Calculated properties

* VTe2 (vanadium(IV) telluride) (C2/m), compare: structure: BEEF-vdW against the same structure relaxed again (remark: relaxed again to a c axis 7% longer than its try's) energy in BEEF-vdW above the lower structure in its try's report -1 meV per atom